First-principles data

| Crystal | Space group | Method | Remark | Bulk modulus [GPa] |
|---|---|---|---|---|
| TiSb2Rh9 | P-3m1 | PET-OMAD-S (machine-learned potential) | - | 209 |
| Y4PSb3 | Cmmm, #65 | PET-OMAD-S (machine-learned potential) | - | 68 |
| CaLaPdGa | F-43m, #216 | HSE06 | - | 56 |
| In3AlO6 | R-3, #148 | MACE-MPA-0 (machine-learned potential) | - | 158 |
| In4BAs4Sb | R3m, #160 | GGA-PBEsol | - | 57 |
| Ag2CdSiSTe3 | Cm, #8 | rev-vdW-DF2 | - | 38 |
| Fe6Al3V2Si | Cmmm, #65 | MACE-MPA-0 (machine-learned potential) | - | 190 |
| BaTiAs2O8 | P-3, #147 | SevenNet-0 (machine-learned potential) | - | 41 |
| NbCoSi | P-62m, #189 | MACE-MPA-0 (machine-learned potential) | - | 220 |
| Na2CuAsS4 | I-42m, #121 | MACE-MPA-0 (machine-learned potential) | doubtful: the cell is unstable against strain in DFT | 35 |
| Ba2Co2OSe2F2 | I4/mmm, #139 | SevenNet-l3i5 (machine-learned potential) | - | 70 |
| WMo2S5Se | P3m1, #156 | rVV10 | - | 57 |